compound	space group	functional	DOS near EF (about ±0.4 eV) [states/eV per atom]	spin polarization near the Fermi level [%]	maximum site-projected spin moment [Bohr magnetons]
TiV₃O₈	C2/m	GGA-PBEsol	0.504	78.74	0.769